| crystal | symmetry | case | functional | remark | result |
|---|---|---|---|---|---|
| orthorhombic Si2CN4 (silicon carbodiimide nitride) | Aea2 | tungsten interstitial defect, using elemental reference phases for the atomic chemical potentials | HSE06 | a lower state may be missing; a hybrid suits this metal reservoir poorly; not checked against measurements | formation energy with Fermi level at valence band top (charge -1) 7.40 eV; formation energy with Fermi level at valence band top (charge -3) 17.53 eV |
| GaAlSb2 | P-4m2 | Bi on Ga's site, an ordered alloy, in the growth that favours it most, with chemical potentials relative to the elements of -0.03 eV for Bi and -0.41 eV for Ga | r2SCAN+rVV10 with HSE06 band edges | not checked against measurements | formation energy with Fermi level at valence band top (charge +2) 0.72 eV; formation energy with Fermi level at valence band top (charge +1) 0.81 eV; formation energy with Fermi level at valence band top (charge 0) 1.31 eV; formation energy with Fermi level at valence band top (charge -1) 3.03 eV; formation energy with Fermi level at valence band top (charge -2) 4.42 eV; formation energy with Fermi level in mid gap 1.31 eV |